Computed values

Calculations on Fe3Co5Ni2 (Cm) with GGA-PBEsol yield a density of states within about 0.4 eV of the Fermi level of 1.229 states/eV per atom, a spin polarisation near the Fermi level of -30.23 % and a largest spin moment on one atom of 2.400 μB.

Calculations on ZrTiTa2Ge2 (Cmcm) with r²SCAN yield an energy of formation of -0.6 eV per atom.

With GGA-PBEsol, we obtain for ScZrIrCo (F-43m) a volume of 16 Å³ per atom.

With GGA-PBEsol, we obtain for Sn replacing Zn in Mg4Au2Zn (R-3m) (1 in every 7 substituted) a density of states within about 0.4 eV of the Fermi level of 0.308 states/eV per atom.

With TM, we obtain for Sc2SeSTe (Cm) (remark: doubtful: it includes the strain energy of another functional's geometry) an energy of mixing from Sc2Se2Te and Sc2S2Te in the R3m structure of 6.656 meV/atom.

Calculations on WReTe4 (P-1) with r2SCAN+D3(BJ) yield a volume of 26 Å³ per atom.

Calculations on a neutral vacant W site in a sheet of TaWS3Se (36-atom supercell) with mBEEF yield a density of states within about 0.4 eV of the Fermi level of 0.446 states/eV per atom.

With r²SCAN, we obtain for a neutral vacant Sn site (next to 4 Ge) in Sn4Ge3Si3 (Cm) (30-atom supercell, elemental reference states) a defect formation energy of 0.4 eV.

With SevenNet-0 (machine-learned potential), we obtain for TiPtO4 (I4_1md) a volume of 11 Å³ per atom.

With r2SCAN+rVV10, we obtain for the (100) facet of Zr4CoPt (I422) (13.0-Å-thick slab) a density of states within about 0.2 eV of the Fermi level of 1.165 states/eV per atom.

Calculations on TiPt3S3Te3Se2 (Cm) with HSE06+D3(BJ) yield a calculated band gap of 0.0 eV.

Calculations on the (110) facet of MgW4Ir5 (P4/mmm) (7.9-Å-thick slab) with HISS yield a density of states within about 0.2 eV of the Fermi level of 0.577 states/eV per atom.